DFT results

| Compound | Symmetry | System | Theory | Result |
|---|---|---|---|---|
| monoclinic Zr3LaSi4 | Pm | -2.25% isotropic strain within the (001) plane | r2SCAN | DOS near E_F (about ±0.2 eV) 0.414 states/eV per atom; strain energy E_s 12.50 meV atom⁻¹; average in-plane normal stress (+ tensile, − compressive) -4.611 GPa |
| rhombohedral GeSb2SeTe3 | R3m | uniaxial strain ∥ [0001]: +2.4%, transverse dimensions constant | PBEsol | strain energy E_s 2.584 meV atom⁻¹; uniaxial tensile stress (negative in compression) 1.263 GPa |
| orthorhombic ScBN2 | Cmm2 | using the AlBN2 cell parameters | r2SCAN+rVV10 | calculated bandgap energy 0.0 eV |
| Ga2Al2N3Sb | Pm | - | LAK | DOS near E_F (about ±0.2 eV) 0.086 states/eV per atom |